Calculated properties

Compound & Symmetry & Case & Theory & Remark & Result & experiment \\
\hline
monoclinic HfO$_2$(001) surface & P2$_1$/c, No. 14 & 10.6 Å slab & PBEsol & doubtful: it includes the strain energy of another functional's geometry & surface energy 1.66 J/m2 & - \\
Cd$_2$HgMgTe$_4$ & I$\bar{4}$, No. 82 & - & r2SCAN & doubtful: it includes the strain energy of another functional's geometry & formation energy -0.58 eV/atom & - \\
GaTe & I4/mcm, No. 140 & - & PBE & - & highest zone-centre vibration of the computed cell 218.8 cm⁻¹ & - \\
VTiSi$_4$(010) surface & Amm2, No. 38 & 5.2 Å slab & PET-OMAD-S (machine-learned potential) & - & surface energy 2.10 J/m2 & - \\
tetrataenite (FeNi) & - & (110)-oriented surface, 7.1 Å slab & PBEsol & doubtful & spin polarisation near the Fermi level -71.27 % & - \\
Ga$_3$In$_3$S$_2$Se$_4$ & Cm, No. 8 & - & SevenNet-l3i5+D3(BJ) (machine-learned potential) & - & shear modulus (Hill average) 12.07 GPa; Young's modulus (Hill average) 31.83 GPa; Poisson's ratio (Hill average) 0.318 & - \\
ordered InP$_{0.5}$As$_{0.5}$(110) surface & I$\bar{4}$2d, No. 122 & 8.5 Å slab & PBE+D3(BJ) & doubtful: it includes the strain energy of another functional's geometry & surface energy 0.74 J/m2 & - \\
ordered Ge$_{0.4}$Si$_{0.6}$ & Cm, No. 8 & Sb replacing Si (SbSi) (site 4 of 6), substituted fraction x = 1/18 & SCAN & doubtful: it includes the strain energy of another functional's geometry & substitution energy 1.20 eV & - \\
SnZnAsSb(11$\bar{2}$0) surface & R3m, No. 160 & 8.5 Å slab & PET-OMat-S (machine-learned potential) & - & surface energy 0.42 J/m2 & - \\
TiSe & Pnma, No. 62 & - & r2SCAN & - & density of states within about 0.4 eV of the Fermi level 0.546 states/eV per atom & - \\
ordered ZnS$_{0.5}$Se$_{0.5}$(11$\bar{2}$0) surface & P3m1, No. 156 & 7.9 Å slab & r2SCAN & - & ionization potential 6.32 eV & - \\
ordered Ge$_{0.5}$Si$_{0.5}$O$_2$(001) surface & P$\bar{4}$2$_1$m, No. 113 & 5.6 Å slab & PBEsol & - & mean distance to the nearest neighbour 1.702 Å; distance between the film's outermost nuclei 5.776 Å; shortest distance between two atoms 1.680 Å & - \\
GaInCdSe$_4$ & I$\bar{4}$, No. 82 & - & PBE & - & transverse speed of sound in a polycrystal 1.796 km/s; elastic Debye temperature 194.7 K & - \\
CuAu-ordered InGaP2 & P-4m2 & - & PET-OMat-S (machine-learned potential) & - & elastic Debye temperature 339.2 K & - \\
ordered Hf$_{0.5}$Ti$_{1.5}$N(010) surface & Amm2, No. 38 & 6.9 Å slab & rev-vdW-DF2 & doubtful: it includes the strain energy of another functional's geometry & surface energy 2.45 J/m2 & - \\
1T-CrTe$_2$ & P$\bar{3}$m1, No. 164 & 2D form, N = 2 layers & optB88-vdW & - & magnetic moment 0.83 μB/atom & - \\
Pb$_2$SnGeSe$_2$S$_2$ & Pm, No. 6 & - & SevenNet-0 (machine-learned potential) & - & bulk modulus 31 GPa & - \\
MnSb & P63/mmc & (11-20) surface, 6.0 Å film & PBEsol & - & density of states within about 0.4 eV of the Fermi level 0.703 states/eV per atom; spin polarisation near the Fermi level -3.11 %; largest spin moment on one atom 3.415 μB & - \\
HfOS(001) surface & P2$_1$3, No. 198 & 11.3 Å slab & LDA & - & electron affinity 3.20 eV & - \\
ordered Ga$_{0.5}$Al$_{0.5}$N & R3m, No. 160 & C replacing N (CN) (next to 1 Al and 3 Ga), substituted fraction x = 1/14 & revPBE+D3(BJ) & doubtful: it includes the strain energy of another functional's geometry & substitution energy 4.13 eV & - \\
Si2GeSn & P3m1 & (11-20) surface, 6.2 Å film, hydrogen-capped & HSEsol & - & electron affinity 3.06 eV & - \\
18R-ZnS & R3m & - & PBEsol & - & lattice constant a 3.789 Å; lattice constant c 55.77 Å & a = 3.82, c = 46.8 Å (15R, hexagonal axes) \\
CuCo(11$\bar{2}$0) surface & P$\bar{6}$m2, No. 187 & 4.9 Å slab & PBE & - & magnetic moment 0.87 μB/atom & - \\
monazite-type CrSrO$_4$(001) surface & - & 6.9 Å slab & PBEsol & doubtful & mean distance to the nearest neighbour 1.786 Å; distance between the film's outermost nuclei 6.493 Å; shortest distance between two atoms 1.612 Å & - \\